[PBEsol ΔSCF on r²SCAN+rVV10 geometries] hydroxylated monoclinic HfO2 (-111) facet with 2.3 terminal OH and 2.3 μ-OH groups per nm², C atom (in C10H24N3W; bonded to N and 3 C; C-N 1.44 Å, C-C 1.53 to 1.54 Å) of the adsorbed product of the step O-H* + W(NtBu)2(NMe2)2 → O-W(NtBu)2(NMe2)* + HNMe2, coverage 0.76 per nm² (remark: not checked against measurements; the product may have lower forms): core-level C 1s binding-energy shift (relative to C bonded to N and 3 C in gaseous W(NtBu)2(NMe2)2) = 0.16 eV
[one-shot HSE06 on r²SCAN+rVV10 orbitals and geometries] a free-standing (010) film of 6 cation layers cut from polar orthorhombic (Pca21) HfO2, polar axis c, 2×1 cell, bare, doped with 1 Ti for Hf per 53 Å² cell, dopants in the outermost cation layer at the face with the higher vacuum level before doping (remark: not checked against measurements): dissolution energy of rutile TiO2 with displaced host cations forming monoclinic HfO2 = -0.636 eV per Ti
[BEEF-vdW on rev-vdW-DF2 geometries] (111) face of bare aluminum, ordered monolayer of the sulfonic acid C12H26O3S (R-SO3H → RSO3* + ½ H2, R = dodecyl), 4.84 molecules per nm², 1 per cell (remark: this kind of calculation missed its lab check; such changes were mostly too negative; a thicker slab binds a little more weakly): work function difference (coated minus uncoated) = -1.90 eV
[PBE0-D3(BJ)/SMD//B3LYP-D4 with no outer waters] aqueous conversion of [La(H3SiO4)2(H2O)6]⁺ (square antiprismatic, singlet, ligand bound by 2 O, protonated at O ×6) to [La(H3SiO4)2(H2O)4]⁺ (octahedral, singlet, ligand bound by 2 O, protonated at O ×6), balanced by liquid water; ligand, in any protonation state: silicate (remark: not checked against measurements): standard Gibbs energy difference (products − reactants) at 25 °C = 12.0 kJ/mol
[r²SCAN + transition-state theory with a kT/h prefactor] missing O atom near the interface of amorphous Hf0.5Zr0.5O2 with amorphous SiO2, 1.2 Å into the amorphous Hf0.5Zr0.5O2 from interface 1, total charge +2, reaction: H in the O vacancy + H on a nearby anion → the vacancy + H2 (remark: one path at one site in one model; may include a change elsewhere in the stack; not checked against measurements): log10 of the ZPE-corrected forward rate constant in s⁻¹ at 125 °C = 0.7, log10 of the ZPE-corrected forward rate constant in s⁻¹ at 400 °C = 5.9, log10(k_rev/s⁻¹) with zero-point energy correction at 125 °C = 1.0, log10(k_rev/s⁻¹) with zero-point energy correction at 400 °C = 6.1
[PBEsol on r²SCAN geometries] VN [P-6m2], dissolved Bi, rich limits set by the pure elements or spontaneous vacancies, ignoring other compounds (remark: the same calculation in r2SCAN missed its lab check; this route is in doubt): activation energy for V-vacancy-mediated diffusion at equilibrium under V-rich conditions, referenced to the most stable site = 6.86 eV, equilibrium activation energy for diffusion by the N vacancy mechanism, relative to its most stable site (V-rich limit) = 6.46 eV, equilibrium activation energy for diffusion by the V vacancy mechanism, relative to its most stable site (N-rich limit) = 4.10 eV, activation energy for N-vacancy-mediated diffusion at equilibrium under N-rich conditions, referenced to the most stable site = 14.74 eV
[LAK on r²SCAN geometries] amorphous In-Ga-Zn oxide (In:Ga:Zn = 1:3:6), O atom (bonded to 2 Ga and 1 Zn; 3.23 Å from the defect) at an O vacancy (charge +2; the missing O was bonded to 2 Ga and 2 Zn; nearest metals Zn at 2.1 Å, Ga at 2.5 Å, Zn at 2.5 Å, Ga at 3.3 Å and Ga at 3.3 Å) (remark: such values missed their lab check; a learned potential made the glass; includes a lasting rearrangement of the glass): ¹⁷O quadrupolar coupling constant C_Q = 5.48 MHz
[HSE06+D3(BJ)//r²SCAN+rVV10] 2-atom Fe cluster adsorbed on H-passivated Si(100)-2×1, one H bonded to every dimer atom, lowest form found, including any reaction with the surface (remark: the same calculation in r2SCAN+rVV10 missed its lab check; an atom lies within the surface; the lowest form lies wholly beneath the top layer; it reacts with the surface, and a lower structure may well be missing): average adatom–adatom binding energy per atom of the cluster, isolated-adatom reference (positive = attractive) = 0.12 eV, energy released per atom on forming the adsorbed cluster from free gas-phase atoms (positive if exothermic) = 2.24 eV
[r²SCAN+rVV10] wurtzite ZnO co-doped with Na (16.7% of cation sites) and In (16.7% of cation sites), stress-free, one quasi-random Zn32Na8In8O48 cell, lowest unconstrained path found for polarization reversal in 48 formula units: V‡ per cation site = 24.38 Å³, transition-state c/a ratio = 1.290, theoretical band gap (at the transition state) = 0.69 eV
[r²SCAN] In-Ga-O in the amorphous phase (In:Ga at. ratio 1:1), O atom (bonded to 1 In and 2 Ga; 2.92 Å from the defect) at an O vacancy (charge 0; the missing O was bonded to 1 In and 2 Ga; nearest metals Ga at 1.5 Å, Ga at 1.7 Å, In at 2.3 Å, In at 3.5 Å and In at 3.6 Å) (remark: not checked against measurements; a learned potential made the glass; with the core hole its sign may differ): initial-state O 1s core-level shift (CLS) from the mean O binding energy in the defect-free film = -0.64 eV, initial-state oxygen 1s core-electron binding energy minus that of the same atom without the defect = -0.16 eV
[HSE] O interstitial near the amorphous HfO2/amorphous In2O3 interface, 3.1 Å into the amorphous HfO2 from interface 1, bonded to 3 Hf at charge 0, bonded to 3 Hf at charge -2 (remark: one site in one model; includes a wider rearrangement of the stack; the defect moves or rebonds away from this site; not converged with the cell's size; its depth differs with its charge; this method missed its lab check): (0/-2) charge transition level above the a-In2O3 VBM = 1.50 eV, energy from the 0/-2 transition level up to the amorphous In2O3 CBM = 0.54 eV, (0/-2) charge transition level above the a-HfO2 VBM = 1.76 eV, energy from the 0/-2 transition level up to the amorphous HfO2 CBM = 3.79 eV
[G0W0@ωB97X-D3(BJ)//ωB97X-D3(BJ)] gaseous CoCl(CO)2, name: dicarbonylchlorocobalt (remark: not checked against measurements): E_B of occupied level 19 (numbered from the HOMO, degenerate levels grouped) = 23.2 eV, E_B of occupied level 20 (numbered from the HOMO, degenerate levels grouped) = 36.3 eV
[HSE] wurtzite aluminium nitride, B-Ca pair (BAl–CaAl), charge +1, spin 1, about C1 symmetry, nucleus: N with 3 Al at 1.90 to 1.92 Å and 1 Ca at 2.25 Å, 3.15 Å from the atom with the most spin: ¹⁴N isotropic hyperfine coupling constant = 11.0 MHz, dipolar hyperfine coupling T of ¹⁴N (A∥ = A_iso + 2T) = 17.6 MHz, ¹⁴N nuclear quadrupole coupling constant = 5.18 MHz, electric field gradient asymmetry parameter = 0.03, Voronoi spin population of the atom = 0.744 electrons, s-orbital spin population in the atom's PAW sphere = 0.017 electrons
[RPBE on r²SCAN geometries] NbN [P-6m2], Sc on Nb's site (remark: not checked against measurements): defect formation energy of dissolved Sc, chemical potentials fixed by bulk Sc and bulk Nb = -0.10 eV
[r²SCAN] ZB gallium(III) arsenide, interstitial Zn atom (Zn_{i}), in the lowest form on its migration path (remark: a rival form or path lies close; this method missed its lab check): Ω_rel at q = 0 = 17.8 Å³
[r²SCAN+rVV10] tetragonal (P42/nmc) Hf0.75Zr0.25O2 with Ge on 3.12% of the cation sites, stress-free, one quasi-random Hf23Zr8GeO64 cell: cell volume divided by the number of cation sites = 33.06 Å³
[PBEsol with a finer k-mesh on r²SCAN+rVV10 geometries] ferroelectric Pca2_1 HfO2(001) film sandwiched between Mo(110) electrodes under short-circuit conditions, 8 cation planes thick, bcc Mo strained to fit the film, abrupt single-domain model, polarization counted from cubic fluorite, with 1/2 O added and 1/2 H added for each outermost cation at its top interface (remark: not checked against measurements): energy asymmetry between the polar states, E(P_up) − E(P_down) = -0.06 J/m²
[PBEsol on HSE06 geometries] sinoite (disilicon dinitride oxide), Al-P pair (AlSi–PSi), charge -1, spin 1/2, about C1 symmetry, nucleus: P with 1 O at 1.61 Å and 3 N at 1.71 to 1.89 Å, part of the defect and with the most spin (remark: this charge is never the stable one; the isotropic part lacks core polarization; in a test radical the isotropic part was over 25% off the all-electron value): ³¹P isotropic hyperfine interaction a_iso = 2730 MHz, dipolar ³¹P hyperfine coupling T (A∥ = A_iso + 2T) = 101 MHz
[r²SCAN+rVV10] threefold-coordinated As with a dangling bond (bonded to one Al, one Ga and one In) near the interface of Al2O3 on As-terminated (001) In0.5Ga0.5As, 1.1 Å into the In0.5Ga0.5As from interface 1, the upper As-terminated (001) face of In0.5Ga0.5As against Al2O3, total charge 0, reaction: As-H + H′2 → As-H′ + HH′ (remark: one path at one site in one model; an end point may not be fully relaxed; not checked against measurements): E_IS − [E(neutral passivated site) + E(H2, gas)] = 0.43 eV
[HSE] anatase (titania), interstitial K diffusion, path: the lowest for long-range travel, charge +1 (remark: not checked against measurements): ΔP_min, lowest principal value of the transition-state elastic dipole tensor less the orientational average of the ground-state one (P > 0 for expansion) = -8.6 eV, intermediate principal value of the saddle-point elastic dipole tensor relative to the orientation-averaged ground state (positive = expansive) = 1.7 eV, highest principal value of the activation elastic dipole tensor (saddle point minus orientation-averaged ground state, positive for expansion) = 21.3 eV
[r²SCAN+rVV10] orthorhombic Sb2Se3 [Pnma], interstitial As: nearest-neighbour As–Se distance, charge state +3 = 2.35 Å, nearest-neighbour As–Se distance, charge state +1 = 2.39 Å, nearest-neighbour As–Se distance, charge state -1 = 2.33 Å, nearest-neighbour As–Se distance, charge state -3 = 2.49 Å
[r²SCAN] Ga-Zn-O in the amorphous phase (Ga:Zn at. ratio 1:5), Zn atom (bonded to 4 O; 2.56 Å from the defect) at an O vacancy holding one H (charge +1; as H on metal; the missing O was bonded to 4 Zn; nearest metals Zn at 1.8 Å, Zn at 1.9 Å, Zn at 2.6 Å, Zn at 2.7 Å and Zn at 3.1 Å) (remark: not checked against measurements; a learned potential made the glass; without the cell's charged background, about 0.2 eV higher per unit of positive charge; with the core hole its sign may differ): initial-state Zn 1s core-level shift (CLS) from the mean Zn binding energy in the defect-free film = -0.07 eV, initial-state zinc 1s core-electron binding energy minus that of the same atom without the defect = 0.21 eV
[HSE] monoclinic zirconium oxide [P21/c], Ti-vacancy pair (TiZr–VO), charge 0, spin 1, on the O site with 3 Zr at a mean 2.09 Å, about C1 symmetry, nucleus: O with 4 Zr at 2.13 to 2.31 Å, 6.09 Å from the atom with the most spin: ¹⁷O HFC principal value A_ii (lowest in magnitude) = -5.00 MHz, oxygen-17 hyperfine interaction tensor eigenvalue with the middle absolute value = -5.01 MHz, ¹⁷O A-tensor eigenvalue of largest magnitude = -6.71 MHz, core-polarisation term of the isotropic ¹⁷O HFCC = 0.32 MHz
[ωB97M-V//ωB97X-D3(BJ)] the gas-phase oxidative addition Rh(hfac)(CO)2 + N2H4 → Rh(hfac)(NH2)2(CO)2, hfac: hexafluoroacetylacetonate (remark: this method missed its lab check on activation energies; spin-contaminated): singlet TS enthalpy relative to isolated reactants (T = 298 K) = 197.4 kJ/mol
[rev-vdW-DF2] reaction Si(CH3)3(OCH(CH2N(CH3)2)(CH3))* → dmap* + Si(CH3)3* on Ni(111), dmap: 1-dimethylamino-2-propoxide (remark: not checked against measurements): reaction energy relative to isolated adsorbed species, without coadsorbate interactions = -0.13 eV
[r²SCAN] amorphous oxide with a metal composition of In:Ga:Zn = 2:3:1, O atom (bonded to 1 In and 2 Ga; 3.36 Å from the defect) at an O vacancy (charge 0; the missing O was bonded to 1 In and 2 Ga; nearest metals In at 1.3 Å, Ga at 1.8 Å, Ga at 2.4 Å, In at 3.3 Å and Zn at 3.5 Å) (remark: not checked against measurements; a learned potential made the glass; with the core hole its sign may differ): initial-state O 1s core-level shift (CLS) from the mean O binding energy in the defect-free film = -0.45 eV, initial-state oxygen 1s core-electron binding energy minus that of the same atom without the defect = 0.32 eV
[RPBE//rev-vdW-DF2] Al(hfac)I adsorbed on Al/Cu-terminated η2-CuAl(001) (axes b < c < a), hfac: hexafluoroacetylacetonate (remark: the same calculation in rev-vdW-DF2 missed its lab check): formation energy with respect to solid Al and gas-phase HI, H2O, CH4, HF and H2 = 7.77 eV
[rev-vdW-DF2] elementary step PH3* → PH2* + H* on Si-terminated MoSi2(10-11) (hexagonal phase): phosphorus-hydrogen distance in the activated complex (bond being broken) = 1.74 Å, absolute value of the transition-state imaginary frequency, frozen slab = 769 cm-1, q_ads(TS), net Bader charge = -0.30 e, ZPE difference between transition state and initial state = -0.12 eV
[PBEsol on HSE06 geometries] 4H-carborundum, Ga-Si pair (GaSi–SiC), 4H polytype, charge 0, spin 1/2, on the hexagonal site of Si and the quasi-cubic site of C, about Cs symmetry, nucleus: Si with 3 Si at 2.15 to 2.16 Å and 1 Ga at 2.29 Å, part of the defect and with the most spin (remark: a mean over unlike nuclei or directions; the isotropic part lacks core polarization): Si-29 contact hyperfine constant = -42.2 MHz, axial spin-dipolar term b of the ²⁹Si A-tensor (A∥ = a_iso + 2b) = -47.6 MHz
[r²SCAN] amorphous Ga-Zn oxide (Ga:Zn = 2:1), O atom (bonded to 1 Ga and 2 Zn; to 2 Ga and 1 Zn without the defect; 3.95 Å from the defect) at an O vacancy (charge +2; the missing O was bonded to 3 Ga; nearest metals Ga at 1.7 Å, Ga at 1.9 Å, Ga at 2.5 Å, Ga at 3.3 Å and Zn at 3.3 Å) (remark: not checked against measurements; a learned potential made the glass; includes a lasting rearrangement of the glass; without the cell's charged background, about 0.2 eV higher per unit of positive charge; with the core hole its sign may differ): initial-state O 1s core-level shift (CLS) from the mean O binding energy in the defect-free film = -0.43 eV, initial-state oxygen 1s core-electron binding energy minus that of the same atom without the defect = 0.14 eV
[rev-vdW-DF2] TiBr4 adsorbed on the C2H5-precovered Al-terminated Al3Ti(110) surface (5.7 C2H5/nm²), 1.4 nm² cell (remark: this method missed its lab check on clean surfaces; the program warned about an electronic state; it binds differently on the clean surface): adsorption energy relative to that on the clean surface (positive = destabilized) = 1.91 eV
[r²SCAN with HSE06 band edges] wurtzite beryllia, interstitial Au atom (Au_{i}) (remark: a lower state may be missing; the carriers may be the host's own; the guest may have taken a host atom's site): ZPL (h⁺ capture at q = -1) = 5.93 eV, lattice reorganization energy λ (h⁺ capture, initial q = -1) = 2.62 eV, average phonon energy ⟨ħω⟩ for hole trapping at a defect of charge -1 = 57 meV, crossing-point barrier for nonradiative multiphonon hole capture by the center in charge state -1 = 1.04 eV, photoluminescence linewidth at room temperature for recombination of a valence-band hole with the defect in charge state -1 = 1.02 eV